Calculated properties

## bare Mo(110), F atom (bonded to C; F-C 1.38 Å; one of 3 alike) of intact adsorbed hexafluoroacetylacetone (enol), coverage 0.89 per nm²
PBEsol ΔSCF on r²SCAN+rVV10 geometries results
remark: its lab check passed, but had no case like this
core-level F 1s binding energy (from the Fermi level, calibrated to one measured line): 687.46 eV

## rhombohedral BaTiO3 (R3m), Cu on Ba's site
DFT-HSE06 results
distance from the Cu atom to its nearest neighbour, O (charge +1): 1.84 Å
displacement of the Cu atom from the lattice site (charge +1): 1.51 Å
distance from the Cu atom to its nearest neighbour, O (charge 0): 1.96 Å
displacement of the Cu atom from the lattice site (charge 0): 1.39 Å
distance from the Cu atom to its nearest neighbour, O (charge -1): 2.13 Å
displacement of the Cu atom from the lattice site (charge -1): 0.84 Å